Computed values

## initially bare amorphous HfO2, then modified (added HF: 2.5 per nm²), recoil ejection of OH from the surface, kick along the outward normal to the group OH as a whole, which has 3 O-Hf bonds to the surface and whose O lies 1.76 Å below the highest atom, 1.19 nm² cell at 0 K, one trajectory after a recoil of 8.592 eV
r2SCAN molecular dynamics results
remark: a learned potential made the glass
restoring force on the OH group at t = 5.58 fs: 3.60 eV/Å
restoring force on the OH group at t = 11.76 fs: 4.00 eV/Å
restoring force on the OH group at t = 19.24 fs: 2.91 eV/Å
restoring force on the OH group at t = 27.98 fs: 1.83 eV/Å
restoring force on the OH group at t = 36.98 fs: 0.90 eV/Å
restoring force on the OH group at t = 48.85 fs: 0.44 eV/Å